Computed values

Within MACE-MPA-0 (machine-learned potential), tetragonal Co2Fe6NiPt [P4mm] is found to have a compression modulus of 196 GPa.